DFT results

Within hybrid DFT (HSE06), PdAuBi6(11-20) surface (R-3, no. 148) (3.5-Å-thick slab) (remark: doubtful: it includes the strain energy of another functional's geometry) is found to have a surface energy γ of 0.42 J/m^2. Within hybrid DFT (HSE06), NbMo2Al8(100) surface (C2/m, no. 12) (4.5-Å-thick slab) is found to have a near-Fermi-level density of states (DOS, window half-width ≈ 0.2 eV) of 0.280 states/eV per atom.